Calculated properties

PET-OMat-S (machine-learned potential) run on MgCd5S2Te4 (P3m1) finished: elastic stiffness coefficient c44 = 11.69 GPa, polycrystalline Poisson's ratio ν (Hill average) = 0.344, longitudinal sound speed in the polycrystalline material = 3.375 km/s, shear sound speed (polycrystalline) = 1.644 km/s, Debye characteristic temperature from elastic data = 172.6 K
PET-OMat-S (machine-learned potential) run on monoclinic Ni4FeCo3 (Cm, monoclinic) finished: lowest zone-center optical phonon frequency (negative if imaginary) = 98.84 cm^-1
DFT-HSE06 run on trigonal Nb3ScC2P2 (P3m1, trigonal), +1% uniaxial strain along [1-100], other dimensions held finished: average DOS within approximately ±0.2 eV of the Fermi level = 0.190 states/eV per atom, E_strain = 1.443 meV/atom, axial stress under uniaxial loading (tensile positive) = 3.442 GPa
DFT-HSE06 run on K2TeCl4Br2 (I4/mmm) finished: D_calc = 2.918 g/cm^3, average nearest-neighbor distance = 2.821 Å, lattice parameter a = 7.357 Å, unit-cell parameter c = 10.67 Å, K-site bond length averaged over the 12 nearest neighbours = 3.711 Å
DFT-r2SCAN run on orthorhombic Al4Cu4Se7S (Imm2, orthorhombic) finished: theoretical E_g^dir = 1.254 eV
DFT-PBEsol run on tetragonal Pt7Mn (I4/mmm, tetragonal), +1.5% uniaxial strain along [001] finished: volume per atom = 14.9 A^3/atom
DFT (LDA) run on tetragonal Ta4N5 (I4/m, tetragonal) finished: average DOS within approximately ±0.2 eV of the Fermi level = 0.177 states/eV per atom
r²SCAN+D3(BJ) run on triclinic WSeTe (P-1, triclinic), P-1 order (remark: doubtful: the average over energy may be far from the value at the Fermi level itself, and can even change the other way) finished: average DOS within approximately ±0.4 eV of the Fermi level = 0.223 states/eV per atom